First-principles data

Cl⁻ formation from gaseous B(SiH3)Cl2 by electron-induced ion-pair dissociation, leaving B(SiH3)Cl⁺ / ωB97M-V//ωB97X-D3(BJ) (remark: not checked against measurements) / thermochemical threshold energy at 0 K: 8.28 eV
GaCl2⁺ + OCH2CF3 + 2e⁻ channel in electron ionization of gas-phase GaCl2(OCH2CF3) / PBE0-D3(BJ)//ωB97X-D3(BJ) (remark: not checked against measurements) / thermochemical threshold energy at 0 K: 11.72 eV
gas-phase dissociative electron attachment e⁻ + SnMe3(OSiH3) → SnMe3⁻ + SiH3O / ωB97M-V//ωB97X-D3(BJ) (remark: not checked against measurements) / thermochemical threshold energy at 0 K: 2.81 eV
gas-phase dissociative ionization e⁻ + SnMe3(CH2SiMe3) → SnMe3⁺ + CH2SiMe3 + 2 e⁻ / PBE0-D3(BJ)//ωB97X-D3(BJ) (remark: not checked against measurements) / thermochemical threshold energy at 0 K: 9.23 eV
gas-phase dissociative electron attachment e⁻ + SiF2(OEt) → SiF(OEt)⁻ + F / B2GP-PLYP-D3(BJ)//ωB97X-D3(BJ) (remark: not checked against measurements) / thermochemical threshold energy at 0 K: 4.57 eV
the gas-phase dissociative electron attachment e⁻ + BBr → B⁻ + Br / r²SCAN-D4//ωB97X-D3(BJ) (remark: not checked against measurements) / thermochemical threshold energy at 0 K: 3.87 eV
the gas-phase ion-pair formation e⁻ + HCN → CN⁻ + H⁺ + e⁻, parent molecule: hydrogen cyanide / PBE0-D3(BJ)//ωB97X-D3(BJ) (remark: not checked against measurements) / thermochemical threshold energy at 0 K: 15.17 eV
reaction SeOCl2(g) + e⁻ → SeOCl⁺(g) + Cl(g) + 2e⁻ / r²SCAN-D4//ωB97X-D3(BJ) (remark: not checked against measurements) / thermochemical threshold energy at 0 K: 11.84 eV
the gas-phase dissociative ionization e⁻ + Te(tBu)F → Te(tBu) + F⁺ + 2 e⁻ / CCSD(T)//ωB97X-D3(BJ) (remark: not checked against measurements) / thermochemical threshold energy at 0 K: 20.97 eV
the gas-phase dissociative electron attachment e⁻ + GaMeI2 → GaI2⁻ + CH3 / B2GP-PLYP-D3(BJ)//ωB97X-D3(BJ) (remark: not checked against measurements) / thermochemical threshold energy at 0 K: -0.17 eV
gas-phase reaction e + Pt(C2H4)(CO)2 → CO⁺ + Pt(C2H4)(CO) + 2e / B2GP-PLYP-D3(BJ)//ωB97X-D3(BJ) (remark: not checked against measurements) / thermochemical threshold energy at 0 K: 15.44 eV
the gas-phase dissociative ionization e⁻ + MoCp(allyl)(CO)2 → Mo(allyl)(CO)2⁺ + Cp + 2 e⁻ / PBE0-D3(BJ)//ωB97X-D3(BJ) (remark: not checked against measurements) / thermochemical threshold energy at 0 K: 11.46 eV